First-principles data

According to DFT-PBEsol, NaRu4O8 (space group I4/m) has a resistivity at 300 K of 198.8 μΩ cm.
According to DFT-PBEsol, rutile RuO<sub>2</sub> has a resistivity at 300 K of 40.8 μΩ cm. In the lab, it shows a resistivity of 50 μΩ cm (approximate value).